Calculated properties

- UNi2Al3 (P6/mmm, no. 191): HISS (remark: not the ground state) density of electronic states g(E) within roughly 0.2 eV on either side of the Fermi level 0.344 states/eV per atom, spin polarization near the Fermi level -11.82 %, largest single-site spin moment (m_max) 2.531 μB
- Ni3Te4 (R-3m): HSE06 density of electronic states g(E) within roughly 0.2 eV on either side of the Fermi level 0.524 states/eV per atom
- NiTaNb2W4 (C2/m, no. 12): PBEsol density of electronic states g(E) within roughly 0.2 eV on either side of the Fermi level 0.803 states/eV per atom
- Zn3Sn5 (Pmmm): PBEsol (remark: doubtful) density of electronic states g(E) within roughly 0.2 eV on either side of the Fermi level 0.403 states/eV per atom
- Sr2ZrNbO6 (Fm-3m): HSE06 density of electronic states g(E) within roughly 0.2 eV on either side of the Fermi level 0.184 states/eV per atom
- Ni5GaP (P4/mmm, no. 123), under biaxial strain of +0.8% in the (100) plane: PBEsol density of electronic states g(E) within roughly 0.2 eV on either side of the Fermi level 0.182 states/eV per atom, E(ε) − E(0) 1.372 meV atom⁻¹, ⟨σ∥⟩ (tension positive) 2.401 GPa
- ordered SrSn0.75Si0.25 (Pmm2, no. 25), uniaxial [001] strain of +3%, laterally clamped: PBEsol density of electronic states g(E) within roughly 0.2 eV on either side of the Fermi level 0.468 states/eV per atom, E(ε) − E(0) 5.690 meV atom⁻¹, applied uniaxial stress (σ > 0 for tension) 1.833 GPa
- Au3Al (I4/mmm), on the lattice of Pd3Al: PBEsol density of electronic states g(E) within roughly 0.2 eV on either side of the Fermi level 0.274 states/eV per atom, average electron speed at the Fermi level 11.99 10⁵ m/s
- Ir8Ni (I4/mmm): r2SCAN density of electronic states g(E) within roughly 0.2 eV on either side of the Fermi level 1.073 states/eV per atom
- ZrNi2In3 (P6/mmm, no. 191): r2SCAN density of electronic states g(E) within roughly 0.2 eV on either side of the Fermi level 0.499 states/eV per atom
- CrMnPt6 (P4/mmm): PBEsol+SOC density of electronic states g(E) within roughly 0.2 eV on either side of the Fermi level 1.133 states/eV per atom, largest single-site spin moment (m_max) 3.734 μB, largest magnitude of the atomic orbital moment μL 0.176 μB
- NbV5 (P-3m1, no. 164), -1% [0001] uniaxial strain: WC density of electronic states g(E) within roughly 0.2 eV on either side of the Fermi level 1.627 states/eV per atom